Computed values

HSE06-D3(BJ)//r2SCAN+rVV10 with a ωB97M-V cluster correction gives the etch step (*O)2(*S)SiF + HF(g) → (*O)2SiF2 + *SH (HF breaking the Si-S back bond; S in place of one of the site's O neighbours) on α-cristobalite SiO<sub>2</sub>(101) surface with 4.9 single silanols/nm² (lateral cell size: 1.63 nm²) (remark: r2SCAN+rVV10 missed its lab check on barriers; a higher saddle may lie on the way) an energy barrier from the adsorbed reactants to the transition state of 1.81 eV, a barrier height relative to the separated reactants of 1.10 eV and a reverse activation barrier of 1.23 eV.
scalar-relativistic r2SCAN predicts that a single gas-phase pair of neutral Be and P atoms (lowest electronic state found, positive when P carries the partial positive charge) has a dipole moment at a separation of 0.7 Å of 0.77 D, a dipole moment at a separation of 0.8 Å of 0.69 D, a dipole moment at a separation of 0.9 Å of 0.35 D, a dipole moment at a separation of 1 Å of -0.44 D, a dipole moment at a separation of 1.1 Å of -1.42 D and a dipole moment at a separation of 1.2 Å of -2.07 D.